{"compound": "bare W(110) surface", "system": "reaction Ru(tmm)(CO)3 → C7H5O3Ru* + H* (by C-H scission; Ru(tmm)(CO)3 = tricarbonyl(trimethylenemethane)ruthenium) at a full inhibitor layer of aniline (bound by aniline → C6H6N* + ½ H2; 2.7 per nm²), less one molecule per cell,, 1.48 nm² cell, gas at 10 Pa", "method": "transition-state theory on optB88-vdW//r²SCAN+rVV10", "remark": "not checked against measurements; with estimated vibrations", "Arrhenius activation energy referenced to the adsorbed state at 250 °C [eV]": 0.51, "log10 k_fwd (k_fwd in s⁻¹, adsorbed reactant) at 250 °C": 8.2, "log10 of the reverse rate constant in s⁻¹ at 250 °C": 5.8, "log10 of the reactive sticking coefficient at 250 °C": 0.0}
{"compound": "Si(100)-(2×1) surface with one NH2 and one H per dimer and all NH2 groups aligned on one side of the row", "system": "bis(ethylcyclopentadienyl)ruthenium adsorbed on a full inhibitor layer of butanethiol (bound by BuSH + NH2* → C4H9S* + NH3; 3.4 per nm²), less one molecule per cell,, 1.18 nm² cell", "method": "rev-vdW-DF2//r²SCAN+rVV10", "remark": "not checked against measurements; crowded by its periodic images", "non-dissociative adsorption energy (negative if bound) [eV]": -1.06}
{"compound": "bare Mo(110) surface", "system": "inhibitor layer of hexanethiol (bound by HexSH → C6H13S* + ½ H2), 1.54 nm² cell", "method": "r²SCAN+rVV10", "remark": "this method missed its lab check on layers' densities and losses", "saturation coverage, until sites run out or further molecules gain over 2.0 eV less than the first [molecules per nm²]": 5.9}
{"compound": "clean TiN(100)", "system": "reaction [C4H9S]* + LaCp3 → C5H5* + [C4H9S]La(C5H5)2 (LaCp3 = tris(cyclopentadienyl)lanthanum) at a full inhibitor layer of butanethiol (bound by BuSH → C4H9S* + ½ H2; 5.6 per nm²), less one molecule per cell,, 1.78 nm² cell, gas at 10 Pa", "method": "transition-state theory on optB88-vdW//r²SCAN+rVV10", "remark": "not checked against measurements; in the adsorbed product the ligand only bridges to the surface; other bonds change too; the reference layer relaxed to a lower form; the separated products may be too high; with estimated vibrations", "log10 k in s⁻¹ for the product desorption step at 250 °C": 12.1}
{"compound": "a-HfO2 (6.7 OH/nm²)", "system": "reaction imidazole* → imidazole at a full inhibitor layer of imidazole (bound by imidazole + OH* → C3H3N2* + H2O; 3.3 per nm²), 1.19 nm² cell", "method": "r²SCAN+rVV10", "remark": "this method missed its lab check on layers' densities and losses; one patch of a glass that a learned potential made", "reaction energy with products at infinite separation [eV]": 1.86}
{"compound": "bare Ru(0001)", "system": "bis(cyclopentadienyl)cobalt adsorbed on a full inhibitor layer of aniline (bound by aniline → C6H6N* + ½ H2; 1.9 per nm²), 1.57 nm² cell", "method": "r²SCAN+rVV10", "remark": "not checked against measurements", "non-dissociative adsorption energy (negative if bound) [eV]": -1.00}
{"compound": "amorphous Si3N4 with surface densities of 4.3 NH2 and 4.3 NH per nm²", "system": "reaction [C8H17O3P]H* + Ru(EtCp)2 → [C8H17O3P]Ru(EtCp)* + EtCpH (Ru(EtCp)2 = bis(ethylcyclopentadienyl)ruthenium) at a full inhibitor layer of octylphosphonic acid (bound by OctPO3H2 + NH2* → PC8H18O3* + NH3; 4.3 per nm²), 1.16 nm² cell, gas at 10 Pa", "method": "transition-state theory on HSE06-D3(BJ)//r²SCAN+rVV10", "remark": "not checked against measurements; from a constrained structure, not a true saddle; its edge-sharing tetrahedra may be unusually reactive; one patch of a glass that a learned potential made; the final products' energy is unknown; the slab has a lower form; with estimated vibrations", "log₁₀ of the net reaction rate per surface site (s⁻¹) at 150 °C, side reactions ignored": -89.9, "log₁₀ of the net reaction rate per surface site (s⁻¹) at 250 °C, side reactions ignored": -73.0, "log₁₀ of the net reaction rate per surface site (s⁻¹) at 350 °C, side reactions ignored": -61.5}
{"compound": "Si0.5Ge0.5(100)-(2×1), with one Cl on each dimer atom", "system": "reaction Cl* + Si3H8 → SiH3* + SiH2(SiH3)Cl, 1.22 nm² cell", "method": "ωB97M-V//r²SCAN+rVV10", "remark": "r2SCAN+rVV10 missed its lab check on barriers; a lower path may exist; one random arrangement of the alloy", "activation barrier relative to the adsorbed state [eV]": 2.00, "ETS relative to the separated reactants [eV]": 1.61}
{"compound": "a-SiO2 (4.1 OH/nm²)", "system": "reaction O-[C3H9Si]* + Ru(acac)2(CO)2 → O-Ru(acac)(CO)2* + [C3H9Si]acac (Ru(acac)2(CO)2 = bis(acetylacetonato)dicarbonylruthenium) at a full inhibitor layer of (dimethylamino)trimethylsilane (bound by SiMe3(NMe2) + H* → SiC3H9* + C2H7N; 2.8 per nm²), less one molecule per cell,, 1.45 nm² cell, gas at 10 Pa", "method": "transition-state theory on optB88-vdW//r²SCAN+rVV10", "remark": "not checked against measurements; a higher saddle may lie on the way; crowded by its periodic images; one patch of a glass that a learned potential made; the slab has a lower form; with estimated vibrations", "log₁₀ of the net reaction rate per surface site (s⁻¹) at 150 °C, side reactions ignored": -27.9, "log₁₀ of the net reaction rate per surface site (s⁻¹) at 250 °C, side reactions ignored": -23.3}
{"compound": "amorphous MoO3 with 4.1 OH/nm² (model of the native oxide on Mo)", "system": "reaction O-H* + Ru(EtCp)2 → O-Ru(EtCp)* + EtCpH (Ru(EtCp)2 = bis(ethylcyclopentadienyl)ruthenium) at a full inhibitor layer of butanethiol (bound by BuSH + OH* → C4H9S* + H2O; 4.1 per nm²), less one molecule per cell,, 1.46 nm² cell, gas at 10 Pa", "method": "transition-state theory on r²SCAN+rVV10", "remark": "not checked against measurements; a spectator ligand has slipped on or left its metal; from a constrained structure, not a true saddle; one patch of a glass that a learned potential made; with estimated vibrations", "Arrhenius activation energy referenced to the adsorbed state at 250 °C [eV]": 1.88, "log10 of the forward prefactor in s⁻¹ at 250 °C, with the adsorbed state as the initial state": 13.2, "log10 k_fwd (k_fwd in s⁻¹, adsorbed reactant) at 250 °C": -4.9, "log10 of the reactive sticking coefficient at 250 °C": -14.7}
{"compound": "a-Al2O3 (7.2 OH/nm²)", "system": "reaction O-H* + WF6 → O-WF5* + HF at a full inhibitor layer of (dimethylamino)trimethylsilane (bound by SiMe3(NMe2) + H* → SiC3H9* + C2H7N; 2.7 per nm²), 1.11 nm² cell, gas at 10 Pa", "method": "transition-state theory on optB88-vdW//r²SCAN+rVV10", "remark": "not checked against measurements; one patch of a glass that a learned potential made; the slab has a lower form; with estimated vibrations", "log₁₀ of the net reaction rate per surface site (s⁻¹) at 250 °C, side reactions ignored": -11.1, "log₁₀ of the net reaction rate per surface site (s⁻¹) at 400 °C, side reactions ignored": -8.8, "log₁₀ of the net reaction rate per surface site (s⁻¹) at 550 °C, side reactions ignored": -7.3}
{"compound": "(0001) surface of wurtzite CoO bearing 5.7 bridging OH groups per square nanometre, representing cobalt native oxide", "system": "reaction O-H* + Mo(NtBu)2(NMe2)2 → O-Mo(NtBu)2(NMe2)* + HNMe2 (Mo(NtBu)2(NMe2)2 = bis(tert-butylimido)bis(dimethylamido)molybdenum), 1.40 nm² cell", "method": "rev-vdW-DF2//r²SCAN+rVV10", "remark": "r2SCAN+rVV10 missed its lab check on barriers; this method nearly closes the oxide's gap", "activation barrier relative to the adsorbed state [eV]": 0.22, "ETS relative to the separated reactants [eV]": -1.20}
{"compound": "bare Cu(111) surface", "system": "(1-ethyl-1,4-cyclohexadiene)(ethylbenzene)ruthenium adsorbed on a full inhibitor layer of aniline (bound by aniline → C6H6N* + ½ H2; 5.4 per nm²), less one molecule per cell,, 1.48 nm² cell, gas at 10 Pa", "method": "transition-state theory on rev-vdW-DF2//r²SCAN+rVV10", "remark": "not checked against measurements; with estimated vibrations", "log₁₀ of the equilibrium fractional surface coverage of the undissociated molecule at 250 °C, reactions excluded": -10.2}
{"compound": "distorted bare cubic TaN(100) surface", "system": "pentakis(dimethylamido)tantalum adsorbed on a full inhibitor layer of aniline (bound by aniline → C6H6N* + ½ H2; 3.9 per nm²), less one molecule per cell,, 1.54 nm² cell, gas at 10 Pa", "method": "transition-state theory on r²SCAN+rVV10", "remark": "not checked against measurements; its electronic state is in doubt; the ideal slab's distortion is peculiar to this cell; with estimated vibrations", "log₁₀ of the equilibrium fractional surface coverage of the undissociated molecule at 250 °C, reactions excluded": -6.1}
{"compound": "bare Pt(111) surface", "system": "reaction Ru(tmm)(CO)3 → Ru(tmm)(CO)2* + CO* (Ru(tmm)(CO)3 = tricarbonyl(trimethylenemethane)ruthenium) at a full inhibitor layer of 3-hexyne (bound by hexyne → C6H9* + ½ H2; 3.0 per nm²), 1.67 nm² cell", "method": "r²SCAN+rVV10", "remark": "not checked against measurements; a surface atom is drawn up, over an unknown barrier; the inhibitors move aside, over an unknown barrier", "ΔE_rxn (separated reactants → adsorbed products) [eV]": 1.07}
{"compound": "pristine C54-TiSi2(001)", "system": "H2 adsorbed on a full inhibitor layer of butylphosphonic acid (bound by BuPO3H2 → PC4H10O3* + H*; 3.8 per nm²), 1.57 nm² cell", "method": "r²SCAN+rVV10", "remark": "the slab has a lower form", "adsorption-induced dipole moment per cell, positive if its positive end points away from the surface [e Å]": 0.00, "work-function shift on adsorption [eV]": -0.01, "ΔE_ZPE of adsorption [eV]": 0.07, "harmonic adsorption entropy at 250 °C and 1 bar [J/(mol K)]": -88}